First-principles data

Pd7GaP2Te2 (space group I4/mmm)
functional: r2SCAN
real part of the dielectric constant at a wavelength of 633 nm: -13
imaginary permittivity ε″ at 633 nm: 28

La6SiAs2S3 (space group #12)
functional: r2SCAN+rVV10
real part of the dielectric constant at a wavelength of 633 nm: 5.3
imaginary permittivity ε″ at 633 nm: 4.5

Al4Zn2Ba3 (space group #12)
functional: r2SCAN
real part of the dielectric constant at a wavelength of 633 nm: 3.5
imaginary permittivity ε″ at 633 nm: 16

Ca2ZnBi2 (space group Ibam)
functional: r2SCAN+rVV10
real part of the dielectric constant at a wavelength of 633 nm: 19
imaginary permittivity ε″ at 633 nm: 13